Task: estimate the r2SCAN result for Hf3Pd2CuAl3 in P-62m.
Answer: incompressibility 148 GPa

Q: What does HSE06 give for Na3InCl6 in P-31c?
A: The calculated smallest direct gap is 5.40 eV.

Q: What does r2SCAN give for Ti2Ga3 in P4/m?
A: The net spin moment is 0.00 μB/atom.

Task: estimate the r2SCAN result for TiRuP in Pnma (non-spin-polarized).
Answer: volume per atom 13.7 Å3/atom

Q: What does r2SCAN give for MoRu2Be20 in Fd-3m?
A: The net spin moment is 0.00 μB/atom.

Q: What does r2SCAN+U give for Zn2Ni7O10 in C2/m?
A: The calculated smallest direct gap is 0.47 eV.

Q: What does r2SCAN+rVV10 fit to orders give for NbVO4 in P212121 (transition: Curie)?
A: The TC^MFA (total-energy mapping) is 290 K, the Weiss temperature θ from a fit to spin-configuration energies is 290 K, the width of the magnon spectrum from mapping the energies of magnetic orders onto a spin model is 135 meV and the spin-wave stiffness constant from a fit to the energies of magnetic configurations is 203 meV Å².

Task: estimate the r2SCAN result for ordered CrTa0.5Nb0.5O4 in P2.
Answer: density 6.57 g/cm³ and cohesive energy Ec 6.45 eV/atom

Q: What does an independent-particle absorption spectrum with spin-orbit coupling (PBE, with HSE06's shift) give for Pb3Pa2O8 in I4/mmm (gap: HSE06, wavelength: 589, thickness: 500)?
A: The calculated absorption onset offset E_onset − Eg including SOC is 0.30 eV, the variation of the optical absorption onset with polarisation (SOC included) is 0.06 eV, the absorption coefficient α at λ = 589 nm (SOC included) is 0.00 per μm, the upper limit of solar power conversion efficiency (PCE) for a 500 nm film with SOC included is 3.9 %, the refractive index n at 589 nm (with SOC) is 2.63 and the SOC-included refractive-index anisotropy Δn at 589 nm is 0.098.

Q: What does r2SCAN give for Na2(ClO4)F in Pnma?
A: The calculated smallest direct gap is 6.59 eV.

Q: What does r2SCAN give for ordered NiSn0.5Ge0.5 in Pmn21?
A: The volume per atom is 14.9 Å3/atom.

Q: What does HSE06 give for RbIn3S4 in I422?
A: The calculated smallest direct gap is 2.84 eV.